Computed values

scalar-relativistic r²SCAN gives a free pair of neutral iron and nickel atoms (lowest-energy spin-unrestricted solution found) a twice the total spin projection (2S_z) at 0.25 Å of 2, a twice the total spin projection (2S_z) at 0.35 Å of 2, a twice the total spin projection (2S_z) at 0.4 Å of 2, a twice the total spin projection (2S_z) at 0.45 Å of 2, a twice the total spin projection (2S_z) at 0.6 Å of 4 and a twice the total spin projection (2S_z) at 0.7 Å of 2. scalar-relativistic MP2 predicts that an isolated pair of neutral C and Ti atoms (lowest electronic state found, spin-unrestricted) (remark: unlike r2SCAN's) has a twice the total spin projection (2S_z) at 0.4 Å of 2, a twice the total spin projection (2S_z) at 0.45 Å of 2 and a twice the total spin projection (2S_z) at 0.5 Å of 2. scalar-relativistic r²SCAN gives a free pair of neutral ruthenium and lutetium atoms (lowest-energy spin-unrestricted solution found) a twice the total spin projection (2S_z) at 0.8 Å of 1, a twice the total spin projection (2S_z) at 0.9 Å of 1, a twice the total spin projection (2S_z) at 1 Å of 1, a twice the total spin projection (2S_z) at 1.1 Å of 1, a twice the total spin projection (2S_z) at 1.2 Å of 1 and a twice the total spin projection (2S_z) at 1.3 Å of 1. scalar-relativistic Hartree-Fock predicts that a free pair of neutral xenon and bismuth atoms (lowest-energy spin-unrestricted solution found) (remark: unlike r2SCAN's) has a twice the total spin projection (2S_z) at 0.7 Å of 7, a twice the total spin projection (2S_z) at 0.8 Å of 5 and a twice the total spin projection (2S_z) at 0.9 Å of 3. scalar-relativistic MP2 predicts that a free pair of neutral rhodium atoms (lowest-energy spin-unrestricted solution found) (remark: unlike r2SCAN's) has a twice the total spin projection (2S_z) at 1.3 Å of 0.00 and a twice the total spin projection (2S_z) at 2 Å of 2. scalar-relativistic LDA predicts that a free pair of neutral sodium and technetium atoms (lowest-energy spin-unrestricted solution found) (remark: unlike r2SCAN's) has a twice the total spin projection (2S_z) at 0.2 Å of 2. scalar-relativistic PBE0 gives a free pair of neutral helium and hafnium atoms (lowest-energy spin-unrestricted solution found) (remark: unlike r2SCAN's) a twice the total spin projection (2S_z) at 0.2 Å of 4. scalar-relativistic r²SCAN gives a free pair of neutral zirconium and thallium atoms (lowest-energy spin-unrestricted solution found) a twice the total spin projection (2S_z) at 1.4 Å of 5, a twice the total spin projection (2S_z) at 1.5 Å of 5, a twice the total spin projection (2S_z) at 1.6 Å of 3, a twice the total spin projection (2S_z) at 1.8 Å of 3, a twice the total spin projection (2S_z) at 2 Å of 3 and a twice the total spin projection (2S_z) at 2.2 Å of 5. scalar-relativistic MP2 predicts that a free pair of neutral selenium and zirconium atoms (lowest-energy spin-unrestricted solution found) (remark: less sure, as one determinant describes the pair poorly; unlike r2SCAN's) has a twice the total spin projection (2S_z) at 1.2 Å of 2. scalar-relativistic r²SCAN gives a free pair of neutral beryllium and lanthanum atoms (lowest-energy spin-unrestricted solution found) a twice the total spin projection (2S_z) at 1.6 Å of 1 and a twice the total spin projection (2S_z) at 2.4 Å of 3. scalar-relativistic Hartree-Fock predicts that an isolated pair of neutral He and Cr atoms (lowest electronic state found, spin-unrestricted) (remark: unlike r2SCAN's) has a twice the total spin projection (2S_z) at 1.2 Å of 6. scalar-relativistic r²SCAN predicts that a free pair of neutral yttrium and ruthenium atoms (lowest-energy spin-unrestricted solution found) (remark: spin-contaminated, so the true ground state's may differ) has a twice the total spin projection (2S_z) at 0.4 Å of 1. scalar-relativistic Hartree-Fock gives a free pair of neutral zinc and indium atoms (lowest-energy spin-unrestricted solution found) (remark: unlike r2SCAN's) a twice the total spin projection (2S_z) at 1.6 Å of 3 and a twice the total spin projection (2S_z) at 1.8 Å of 3. scalar-relativistic r²SCAN gives a free pair of neutral cobalt and zinc atoms (lowest-energy spin-unrestricted solution found) (remark: spin-contaminated, so the true ground state's may differ) a twice the total spin projection (2S_z) at 0.8 Å of 1 and a twice the total spin projection (2S_z) at 0.9 Å of 1. scalar-relativistic CCSD(T) gives a free pair of neutral vanadium and thallium atoms (lowest-energy spin-unrestricted solution found) (remark: unlike r2SCAN's) a twice the total spin projection (2S_z) at 1.1 Å of 2, a twice the total spin projection (2S_z) at 1.4 Å of 6, a twice the total spin projection (2S_z) at 2.2 Å of 4 and a twice the total spin projection (2S_z) at 2.4 Å of 4. scalar-relativistic Hartree-Fock gives a free pair of neutral lithium and hafnium atoms (lowest-energy spin-unrestricted solution found) (remark: unlike r2SCAN's) a twice the total spin projection (2S_z) at 0.35 Å of 5, a twice the total spin projection (2S_z) at 0.5 Å of 3, a twice the total spin projection (2S_z) at 1.3 Å of 3, a twice the total spin projection (2S_z) at 1.4 Å of 3, a twice the total spin projection (2S_z) at 1.5 Å of 3 and a twice the total spin projection (2S_z) at 1.6 Å of 3.